Computed values

[SevenNet-0 (machine-learned potential)] magnesium zirconium hafnium oxide (Mg3ZrHf2O9) [P4/mmm, #123]: formation energy = -2.58 eV per atom